Computed values

rev-vdW-DF2 on r²SCAN+rVV10 geometries gives one K atom on a free-standing 1H-WS2 monolayer with a top-bottom S vacancy pair at the closest possible separation (remark: the same calculation in r2SCAN+rVV10 missed its lab check) an adsorption energy at the most stable site, relative to the isolated atom (positive = bound) of 2.32 eV, a transition-state energy relative to the isolated atom, for passage through the sheet of 6.75 eV, an energy of the lowest-energy site referenced to the adatom on the pristine sheet of -1.14 eV and an energy of the penetration transition state referenced to the adatom on the pristine sheet of 7.93 eV.
LAK on r²SCAN geometries gives the metal with the most spin at an O vacancy (charge +1) in amorphous Ga-Zn oxide (Ga:Zn = 1:2) (remark: not checked against measurements; a learned potential made the glass; the isotropic part lacks core polarization; such forms are almost never the stable ones; some sites may ionize in a larger cell; some sites aren't minima in HSE06) an isotropic ⁶⁷Zn hyperfine coupling (mean over 8 sites where that is Zn) of 298 MHz, an isotropic ⁶⁷Zn hyperfine coupling (lowest of 8 sites where that is Zn) of 183 MHz, an isotropic ⁶⁷Zn hyperfine coupling (highest of 8 sites where that is Zn) of 546 MHz and a scatter (1σ) of the isotropic ⁶⁷Zn hyperfine coupling (over 8 sites where that is Zn) of 114 MHz.
r²SCAN+rVV10//rev-vdW-DF2 predicts that the reaction CH3CHC(O)CHCHCHCH* → CH3CHC(O)CHCHCHC* + H* on Ir(111) (remark: the same calculation in rev-vdW-DF2 missed its lab check) has an activation barrier relative to the adsorbed reactant of 0.51 eV.
LAK on r²SCAN geometries predicts that an O atom (bonded to 1 In, 1 Ga and 2 Zn; 2.95 Å from the defect) at an O vacancy (charge +2; the missing O was bonded to 2 In and 1 Zn; nearest metals Zn at 2.1 Å, In at 2.2 Å, In at 2.4 Å, Ga at 3.1 Å and Ga at 3.4 Å) in amorphous InGaZnO4 (remark: such values missed their lab check; a learned potential made the glass) has a C_Q (e²qQ/h) of ¹⁷O of 3.32 MHz.
RPA+rSE@PBEsol//r²SCAN+rVV10 gives AlMe3 adsorbed on amorphous HfO2 with 6.7 F per nm² (coverage 0.84 × 10¹⁴ cm⁻², molecular state) (remark: not checked against measurements; one small patch, and a learned potential made the glass; counts from the monomer, though the vapour can be largely dimers; the surface is metastable, as it has a lower form) an energy of adsorption, negative when adsorption is favorable of -1.67 eV.
harmonic transition-state theory on r²SCAN+rVV10//rev-vdW-DF2 predicts that CHCHCCHCH* dissociation into CHCHCCH* and CH* on the Co/Si-terminated CoSi2(110) surface (remark: the same calculation in rev-vdW-DF2 missed its lab check on barriers) has a log10(k1/s⁻¹), forward step, T = 200 °C of -6.9, a log10(k1/s⁻¹), forward step, T = 300 °C of -3.4, a log10(k1/s⁻¹), forward step, T = 400 °C of -1.0 and a log10 of the reverse rate constant in s⁻¹ at 300 °C, per site at unit coverages of 2.8.
RPBE//rev-vdW-DF2 gives SiH2F2* on the Si-terminated RhSi(011) surface (MnP structure type, axes b < a < c) (remark: the same calculation in rev-vdW-DF2 missed its lab check; some starts fell apart, so it may be short-lived) an Ead (negative = bound) of 0.06 eV and a formation energy relative to HF(g), SiH4(g) and H2(g) of -2.16 eV.
r²SCAN ΔSCF predicts that an interstitial F atom neighboring C at a substitutional site (F_i–C_Si) in diamond cubic silicon (Fd-3m) (charge +1, atom: C with 4 Si at 1.93 to 2.04 Å, part of the defect) (remark: such values missed their lab check; one k-point can split like atoms by about 0.3 eV) has a C 1s XPS chemical shift vs. C on the Si site (q = 0) of 0.30 eV, an initial-state contribution to the C 1s core-level shift relative to substitutional C on the Si site in charge state 0 of 0.22 eV and a core-hole screening contribution to the C 1s binding-energy shift with respect to substitutional C_Si with charge 0 of 0.08 eV.
DFT (r2SCAN) predicts that an O atom (bonded to 2 In and 1 Ga; 3.49 Å from the defect) at interstitial H (charge -1; as H on metal; nearest metals Ga at 1.5 Å, Ga at 2.8 Å, Ga at 3.1 Å, Ga at 3.3 Å and In at 3.4 Å) in amorphous In-Ga mixed oxide with a molar In-to-Ga ratio of 1:5 (remark: such values missed their lab check; a learned potential made the glass; usually not the lowest form at this charge) has a C_Q (e²qQ/h) of ¹⁷O of 3.33 MHz and a ηQ of 0.73.
r²SCAN ΔSCF on r²SCAN+rVV10 geometries gives an Al atom (bonded to 2 C and Cl, and to O of the surface) of intact adsorbed AlMe2Cl on Mo(110) surface with a 1/2 ML (2×1) oxygen overlayer in threefold sites (adsorbate coverage of 0.89 per nm²) (remark: not checked against measurements; at best metastable, as a reacted form is lower) a vacuum-referenced Al 2p3/2 BE shift (adsorbate-free substrate's work function added) from the vapor-phase Me2AlCl value for Al with bonds to 2 C and Cl of -1.94 eV, an initial-state part of the Al 2p3/2 shift (relative to Al bonded to 2 C and Cl in gaseous AlMe2Cl, after adding the adsorbate-free surface's work function) of 0.05 eV and a final-state (screening) part of the Al 2p3/2 shift (relative to Al bonded to 2 C and Cl in gaseous AlMe2Cl, after adding the adsorbate-free surface's work function) of -1.99 eV.
harmonic transition-state theory on optB88-vdW//rev-vdW-DF2 predicts that the reaction AlF* + H* → Al* + HF* on Al/Ir-terminated IrAl(110) (remark: the same calculation in rev-vdW-DF2 missed its lab check on barriers; no saddle was found on the path) has a log10(kf/s⁻¹) at 200 °C, per site at unit coverages of -15.4, a log10(kf/s⁻¹) at 300 °C, per site at unit coverages of -10.4 and a log10(kf/s⁻¹) at 400 °C, per site at unit coverages of -6.8.
r²SCAN+rVV10 predicts that the band of the umbrella of CH3 bonded to Si (mixed with the Si-C stretch of CH3 bonded to Si; 8 modes per cell) on α-cristobalite SiO2(101) with 4.9 Si-CH3 per nm² (1.6 nm² cell) (remark: such values missed their lab check in r2SCAN+rVV10) has a harmonic freq. (intensity-weighted avg.) of 1280 cm-1 and a harmonic wavenumber ν̃ of the deuterated analogue (D instead of H) of 1026 cm-1.